DFT results

With RPBE, we obtain for a Si dangling bond (backed by two Si and one Ge, a centre of the Pb family) near the interface of SiO₂ on strained Si₀.₇₅Ge₀.₂₅(001), lattice-matched in-plane to Si (0.9 Å into the Si0.75Ge0.25 from interface 1, total charge 0, reaction: Si-H → bare Si + H on a nearby anion) (remark: one path at one site in one model; the same calculation in HSE06 missed its lab check) a forward reaction barrier of 1.77 eV, an activation energy of the reverse reaction of 0.03 eV and a reaction energy ΔEr (EFS − EIS) of 1.74 eV.
Calculations on an O vacancy near the interface of SiO2 on the polar faces of 4H-SiC (3.5 Å into the amorphous SiO2 from interface 1, the Si face, (0001), of 4H-SiC against SiO2, total charge 0, reaction: Si-Si + H2 → Si-H + H-Si) with r²SCAN+rVV10 (remark: one path at one site in one model; not checked against measurements) yield a forward reaction barrier of 1.69 eV, an activation energy of the reverse reaction of 2.95 eV and a reaction energy ΔEr (EFS − EIS) of -1.25 eV.
Calculations on a Si dangling bond (backed by two Si and one O) near the interface of SiO2 on Si(001) (model 3) (0.7 Å into the Si from interface 2, total charge 0, reaction: Si• + H2O → Si-OH + H) with r²SCAN+rVV10 (remark: one path at one site in one model; the released atom ends up bonded, not free; an end point may not be fully relaxed; not checked against measurements) yield a forward reaction barrier of 0.06 eV, an activation energy of the reverse reaction of 1.04 eV and a reaction energy ΔEr (EFS − EIS) of -0.97 eV.